First-principles data

HSE06 gives orthorhombic NaLa$_{2}$O$_{3}$H (Immm) a calculated band gap of 3.65 eV.
PBEsol gives monoclinic CmS$_{2}$ (P2$_{1}$/m) (under uniaxial strain of +1.6% in the [001] direction, other dimensions fixed) a net magnetic moment of 0.00 μB/atom.
HSE06 predicts that hexagonal molybdenum monoarsenide (P6$_{3}$/mmc) has a bulk modulus of 209 GPa.
PBEsol predicts that cubic CaGeSe$_{2}$ (Fd$\bar{3}$m) has a hole mass (harmonic mean over directions) of 0.952 m_e, a shear modulus (Hill average) of 36.40 GPa, a Young's modulus (Hill average) of 90.45 GPa, an elastic constant C11 of 145.2 GPa and an elastic constant C12 of 15.16 GPa.